Simulation summary

Within HSE06, Hf2Si [I4/mcm] (biaxially strained by +2.4% in the (001) plane) is found to have a volume of 19.3 Å³/atom.
Within HSE06, Ca2N2S [C2/c] (+0.8% uniaxial strain along [010]) is found to have an energy relative to the unstrained cell of 0.139 meV/atom and a uniaxial stress, positive in tension of 0.305 GPa.
Within PBEsol+DMFT, Hf2NiAl3 [R-3m] is found to have a largest lasting moment of a d shell in the paramagnet of 0.070 μB, a largest instantaneous moment of a d shell of 1.021 μB and a mass enhancement of the quasiparticles of 1.061.
GaSF [R3m] (at 4 GPa) was studied in rVV10, where its volume equals 17.8 Å³/atom.
Ag4TiTe4 [I-42m] (-1.5% biaxial strain in the (110) plane) was studied in r²SCAN+rVV10, where its calculated band gap equals 1.07 eV.
Within PET-MAD-S 1.6 (machine-learned potential), BaYAgS2Te [Cmcm] is found to have a volume of 28.7 Å³/atom.
Within PBEsol, MgZn2Hg3S5Se [Cm] is found to have a hole mass (harmonic mean over directions) of 0.167 m_e, a shear modulus (Hill average) of 19.35 GPa, a Young's modulus (Hill average) of 52.67 GPa, a highest zone-centre vibration of the computed cell of 349.6 cm⁻¹, an energy of mixing from MgZn5S5Se and MgHg5S5Se in the Cm structure of 8.293 meV/atom and a Poisson's ratio (Hill average) of 0.361.
CaO2 [C2/c] (-4.5% biaxial strain in the (001) plane, other dimensions held) was studied in PBEsol, where its calculated band gap equals 3.04 eV.